formula; system; functional; remark; transition level above valence band of 4H-SiC (0/-1) [eV]
H interstitial at SiO2/4H-SiC interfaces on the two polar faces; 0.3 Å into the amorphous SiO2 from interface 2, the C face, (000-1), of 4H-SiC against SiO2, bonded to 1 C + 1 Si at charge +1, bonded to 1 Si at charge -1; HISS; "one site in one model; not converged with the cell's size; its depth differs with its charge; the same calculation in HSE06 missed its lab check"; 2.40